Calculated properties

Within r2SCAN+rVV10 on rev-vdW-DF2 geometries, an ordered monolayer of the sulfonic acid C6H6O3S (R-SO3H → RSO3* + ½ H2, R = phenyl) on (100) face of bare copper (remark: not checked against measurements; a small difference, which magnifies errors) is found to have a reaction energy per added molecule (on going from 3.94 to 4.51 per nm², negative if favourable) of -2.0 eV and a reaction energy per added molecule (on going from 4.51 to 5.26 per nm², negative if favourable) of -0.5 eV.

Within DD-PBE0 on HSE06 geometries, an In_Hf-Liᵢ pair in monoclinic hafnium oxide (P2₁/c, monoclinic) (charge +1, spin 1/2, about C1 symmetry, nucleus: Li with 5 O at 1.84 to 2.13 Å, 1 In at 2.36 Å and 1 Hf at 2.62 Å, part of the defect, 6.38 Å from the atom with the most spin) is found to have an isotropic ⁷Li hyperfine coupling a of -0.14 MHz, an axial ⁷Li hyperfine coupling b (A∥ = a + 2b) of 0.29 MHz, a quadrupole coupling eQVzz/h of ⁷Li of -0.28 MHz and a net spin on the atom (in its Voronoi cell) of 0.000 electrons.

Within DFT (LDA), Hf₀.₅Zr₀.₅O₂:(Al,Ta) in the polar Pca2₁ phase, on 6.25% and 6.25% of cation sites respectively ((001) layer strained biaxially by 0%, random alloy modelled by a single Hf₁₄Zr₁₄Al₂Ta₂O₆₄ SQS, no domain walls, long axis as 1 and polarization direction as 3, fluorite taken as the nonpolar reference) (remark: not checked against measurements) is found to have an elastic constant C44 of 87 GPa, an elastic constant C55 of 86 GPa and an elastic constant C66 of 125 GPa.

Within r2SCAN+rVV10, polar orthorhombic (Pca21) HfO2 with La on 6.25% of the cation sites and Ta on 6.25% of the cation sites ((001) film at 0% biaxial strain, one quasi-random Hf28La2Ta2O64 cell, uniform polarization reversal with the polar and spacer layers swapping roles) is found to have a mean travel of the anions relative to the cations of 0.561 Å and an effective charge of an anion over its travel of -1.95 e.

A Ga atom (bonded to 4 O; 3.76 Å from the defect) at an O vacancy (charge +2; the missing O was bonded to 1 Ga and 3 Zn; nearest metals Zn at 2.2 Å, Zn at 2.4 Å, Zn at 2.8 Å, Ga at 2.9 Å and Ga at 3.1 Å) in amorphous Ga-Zn oxide (Ga:Zn = 1:5) was studied in DFT-r2SCAN (remark: not checked against measurements; a learned potential made the glass; includes a lasting rearrangement of the glass; without the cell's charged background, about 0.2 eV higher per unit of positive charge; with the core hole its sign may differ), where its initial-state Ga 1s binding-energy shift (relative to its element's mean in the defect-free film) equals 0.13 eV and its initial-state Ga 1s binding-energy shift (relative to the same atom without the defect) equals -0.11 eV.

the gas-phase protolysis Ni(EtCp)2 + CH3OH → Ni(CH3O)(EtCp) + EtCpH (EtCpH: 1-ethylcyclopentadiene) was studied in PBE0-D3(BJ)//ωB97X-D3(BJ) (remark: the same calculation in ωB97M-V missed its lab check on transition metals' reaction enthalpies), where its reaction enthalpy at 298 K equals 93.3 kJ/mol.

The Arᵢ defect in titanium carbide (Fm3̄m, cubic) (alternative low-energy site, Ar kicks out a host C atom and occupies its site, coordinated by 6 Ti and 12 C, 0.04 Å from the nearest ideal C position, with host C displaced off-lattice) was studied in DFT-r2SCAN (remark: rough, from a coarse k-mesh), where its relaxation volume equals 19.2 Å³.

The In_P defect in zincblende indium phosphide (charge +1, spin 3/2, about Td symmetry, nucleus: P with 4 In at 2.54 to 2.56 Å, 4.24 Å from the atom with the most spin, mean of 12 alike) was studied in r2SCAN on HSE06 geometries (remark: the isotropic part lacks core polarization), where its isotropic ³¹P hyperfine coupling a equals 25.1 MHz and its axial ³¹P hyperfine coupling b (A∥ = a + 2b) equals 7.65 MHz.

Within PBE0-D3(BJ)//ωB97X-D3(BJ), the gas-phase protolysis NbCl2F3 + HCl → NbCl3F2 + HF (remark: the same calculation in ωB97M-V missed its lab check on activation energies; the saddle lies below the separated products) is found to have an activation enthalpy at 298 K (from separated reactants, singlet path) of 18.5 kJ/mol.

Zn substituting for Zr in amorphous Ru₅₀Zr₅₀ (unweighted average over sites) was studied in PBEsol on r2SCAN geometries (remark: not checked against measurements; a learned potential made the glass; only 1 site gave a value), where its substitution energy (against bulk Zn and bulk Zr) equals 1.18 eV.

Within B3LYP-D4/C-PCM, the fifth transition state in the aqueous cleavage of the Si-N bond of SiCl(OH)2-NHSiH3 (a cluster model of nitride with leftover Cl) by HF with H3PO4 (3 further explicit waters, etchant at 1 mol/L, its parts already together, associative path; at this point: Si-N breaks) is found to have a Si-N distance (bond to the leaving group) of 2.929 Å and a magnitude of the imaginary frequency of 55 cm-1.

The band of the Mo-O stretch of O bonded to Ga and Mo (mixed with the Ga-O stretch of O bonded to Ga and Mo; bend of OH bonded to two Zn; one mode per cell) at the reacting site before the step O-H* + O-MoO2Cl* → (O)2MoO2* + HCl (earlier: MoO2Cl2 binds at O-H and loses Cl as HCl) on amorphous InGaZnO₄ surface model (OH coverage = 6.9 nm⁻²) (supercell cross-section 1.2 nm²) was studied in DFT-PBEsol (remark: one small patch, and a learned potential made the glass), where its mean length of the stretching bonds equals 1.826 Å.

Pb on Ta's site in B-Ta2O5 (C2/c) was studied in DFT-HSE06 (remark: spin-orbit coupling matters here, and is left out; the carriers may be the host's own; a charge may not be stable; the host's gap is unsure; not checked against measurements), where its transition level above valence band (+1/0) equals 0.66 eV.

adsorbed CH₃ on Al/Cu-terminated θ-CuAl₂(101) (cell cross-section 1.41 nm^2) was studied in optB88-vdW//rev-vdW-DF2 (remark: not checked against measurements; the surface itself rearranges; at best metastable in rev-vdW-DF2; may be far too high, as forms that rebuild the surface were set aside), where its mean adsorption energy per adsorbate (negative if bound) (10.7 per nm²) equals -1.66 eV.

The etch step (*O)3Si(CF3) + HCl(g) → (*O)3SiCl + CHF3(g) (HCl replacing CF3) on α-cristobalite SiO₂(101) slab terminated by 4.9 single Si–OH groups per nm² of surface (supercell cross-section 1.63 nm²) was studied in HSE06-D3(BJ)//r2SCAN+rVV10 (remark: not checked against measurements), where its adsorption energy before reaction (negative if bound) equals -0.40 eV.

Within r2SCAN+rVV10, polar orthorhombic (Pca21) HfO2 with Sc on 3.12% of the cation sites and P on 3.12% of the cation sites (stress-free, one quasi-random Hf30ScPO64 cell, uniform polarization reversal through the tetragonal structure) (remark: the tetragonal structure is distorted) is found to have a volume per cation site (at the transition state) of 33.26 Å³ and a theoretical band gap (at the transition state) of 4.3 eV.